DFT results

compound  symmetry  case  functional  electron affinity [eV]
Bi2S2Se  R-3m  sheet, 2 layers  LDA  5.54
orthorhombic HgSr2AsSb (110) surface  Cmc2_1  8.8 Å thick layer  BLYP+D3  1.35
Li2O  Pnma  (001) surface, 11.7 Å film  r²SCAN  0.86
SrO  -  (10-11)-oriented film, thickness: approx. 15 Å  PBEsol  2.63
Cd2Hg3S2Te3  R3m  (11-20) surface, 6.6 Å film  r²SCAN  4.15
orthorhombic Pb5S2Se3 (001) surface  Immm  10.6 Å thick layer  r²SCAN  4.22
Zn3SSeTe  Imm2  (100) surface, 6.0 Å film  r²SCAN  3.53
monoclinic PdBaO3 (100) surface  C2/m  4.9 Å thick layer  r²SCAN+rVV10  2.23